* InGaZnO4 (amorphous, low density, 5.24 g/cm³), Ga atom (bonded to 4 O at 1.83 to 1.86 Å), pristine structure from quench run 7: LAK on r²SCAN geometries (remark: such values missed their lab check; a learned potential made the glass) ⁷¹Ga quadrupolar coupling constant C_Q 12.7 MHz
* amorphous In-Ga-Zn oxide (In:Ga:Zn = 1:3:6), Ga atom (bonded to 4 O; 2.98 Å from the defect) at interstitial H (charge -1; as a hydroxyl; nearest metals Zn at 2.5 Å, Zn at 2.6 Å, In at 2.7 Å, Ga at 3.0 Å and Zn at 3.0 Å): HSE06 on r²SCAN geometries (remark: such values missed their lab check; a learned potential made the glass; it may ionize in a larger cell; metals trap two of the electrons, and in HSE06 such forms are almost never as stable as charge +1; includes a lasting rearrangement of the glass) ⁷¹Ga quadrupolar coupling constant C_Q 20.0 MHz
* amorphous In-Ga-Zn oxide (In:Ga:Zn = 4:1:1), Ga atom (bonded to 4 O; 3.05 Å from the defect) at an O vacancy (charge +2; the missing O was bonded to 1 In, 1 Ga and 2 Zn; nearest metals In at 2.3 Å, Zn at 2.4 Å, Zn at 2.5 Å, Ga at 3.1 Å and Zn at 3.2 Å): HSE06 on r²SCAN geometries (remark: such values missed their lab check; a learned potential made the glass; includes a lasting rearrangement of the glass) ⁷¹Ga quadrupolar coupling constant C_Q 12.0 MHz
* amorphous Ga2O3, Ga atom (bonded to 5 O; 3.14 Å from the defect) at interstitial H (charge -1; as H on metal; nearest metals Ga at 1.5 Å, Ga at 2.7 Å, Ga at 2.9 Å, Ga at 3.1 Å and Ga at 3.4 Å): LAK on r²SCAN geometries (remark: such values missed their lab check; a learned potential made the glass; usually not the lowest form at this charge) ⁷¹Ga quadrupolar coupling constant C_Q -6.5 MHz
* a-In–Ga–Zn–O with cation ratio In:Ga:Zn = 1:3:2, Ga atom (bonded to 4 O; 2.47 Å from the defect) at an O vacancy holding two H (charge +2; as one H on metal and a hydroxyl; the missing O was bonded to 2 In, 1 Ga and 1 Zn; nearest metals Ga at 1.7 Å, In at 2.2 Å, Zn at 2.6 Å, In at 2.7 Å and Ga at 3.7 Å): r²SCAN (remark: such values missed their lab check; a learned potential made the glass) ⁷¹Ga quadrupolar coupling constant C_Q 37.1 MHz, asymmetry ηQ of the quadrupole coupling tensor 0.71
* amorphous In-Ga-Zn oxide (In:Ga:Zn = 2:2:1), Ga atom (bonded to 5 O; 2.88 Å from the defect) at interstitial H (charge -1; as a hydroxyl; nearest metals Ga at 2.3 Å, In at 2.7 Å, Ga at 2.9 Å, In at 2.9 Å and Ga at 2.9 Å): HSE06 on r²SCAN geometries (remark: such values missed their lab check; a learned potential made the glass; metals trap two of the electrons, and in HSE06 such forms are almost never as stable as charge +1) ⁷¹Ga quadrupolar coupling constant C_Q -20.5 MHz
* a-InGaO (In:Ga = 1:2), Ga atom (bonded to 4 O; 3.18 Å from the defect) at interstitial H (charge -1; as a hydroxyl; nearest metals In at 2.6 Å, In at 2.7 Å, Ga at 2.9 Å, Ga at 3.0 Å and Ga at 3.2 Å): HSE06 on r²SCAN geometries (remark: such values missed their lab check; a learned potential made the glass; metals trap two of the electrons, and in HSE06 such forms are almost never as stable as charge +1; includes a lasting rearrangement of the glass) ⁷¹Ga quadrupolar coupling constant C_Q 15.4 MHz
* a-InGaO (In:Ga = 1:5), Ga atom (bonded to 6 O at 1.88 to 2.07 Å), pristine structure from quench run 1: r²SCAN (remark: such values missed their lab check; a learned potential made the glass) ⁷¹Ga quadrupolar coupling constant C_Q -9.7 MHz, asymmetry ηQ of the quadrupole coupling tensor 0.53
* amorphous In-Ga-Zn oxide (In:Ga:Zn = 2:3:1), Ga atom (bonded to 4 O; 3.40 Å from the defect) at interstitial H (charge +1; as a hydroxyl; nearest metals Ga at 2.4 Å, Ga at 2.5 Å, Ga at 2.8 Å, Ga at 2.8 Å and In at 3.2 Å): HSE06 on r²SCAN geometries (remark: such values missed their lab check; a learned potential made the glass) ⁷¹Ga quadrupolar coupling constant C_Q -28.5 MHz
* a-InGaO (In:Ga = 3:1), Ga atom (bonded to 4 O; 3.91 Å from the defect) at interstitial H (charge -1; as H on metal; nearest metals In at 1.8 Å, In at 1.9 Å, Ga at 3.1 Å, In at 3.2 Å and In at 3.4 Å): r²SCAN (remark: such values missed their lab check; a learned potential made the glass; usually not the lowest form at this charge; includes a lasting rearrangement of the glass) ⁷¹Ga quadrupolar coupling constant C_Q 17.7 MHz, asymmetry ηQ of the quadrupole coupling tensor 0.53
* a-GaZnO (Ga:Zn = 1:2), Ga atom (bonded to 4 O; 3.78 Å from the defect) at an O vacancy holding two H (charge +2; as one H on metal and a hydroxyl; the missing O was bonded to 2 Ga and 1 Zn; nearest metals Ga at 1.8 Å, Ga at 1.9 Å, Zn at 2.3 Å, Zn at 2.7 Å and Zn at 3.6 Å): r²SCAN (remark: such values missed their lab check; a learned potential made the glass; the sign means little, as η is near 1) ⁷¹Ga quadrupolar coupling constant C_Q 13.7 MHz, asymmetry ηQ of the quadrupole coupling tensor 0.97
* a-GaZnO (Ga:Zn = 1:1), Ga atom (bonded to 5 O; 2.95 Å from the defect) at an O vacancy holding one H (charge -1; as H on metal; the missing O was bonded to 2 Ga and 2 Zn; nearest metals Ga at 1.3 Å, Zn at 1.8 Å, Zn at 2.1 Å, Zn at 3.2 Å and Zn at 3.4 Å): r²SCAN (remark: such values missed their lab check; a learned potential made the glass; metals trap two of the electrons, and in HSE06 such forms are almost never as stable as charge +1) ⁷¹Ga quadrupolar coupling constant C_Q 21.0 MHz, asymmetry ηQ of the quadrupole coupling tensor 0.26
* a-In–Ga–Zn–O with cation ratio In:Ga:Zn = 3:2:1, Ga atom (bonded to 4 O; 3.65 Å from the defect) at an O vacancy holding two H (charge +2; as one H on metal and a hydroxyl; the missing O was bonded to 2 In, 1 Ga and 1 Zn; nearest metals Ga at 1.9 Å, Zn at 2.4 Å, In at 2.7 Å, In at 3.0 Å and In at 3.7 Å): LAK on r²SCAN geometries (remark: such values missed their lab check; a learned potential made the glass) ⁷¹Ga quadrupolar coupling constant C_Q -15.1 MHz
* a-In–Ga–Zn–O with cation ratio In:Ga:Zn = 2:1:1, Ga atom (bonded to 4 O at 1.85 to 1.88 Å), pristine structure from quench run 2: r²SCAN (remark: such values missed their lab check; a learned potential made the glass) ⁷¹Ga quadrupolar coupling constant C_Q 5.9 MHz, asymmetry ηQ of the quadrupole coupling tensor 0.39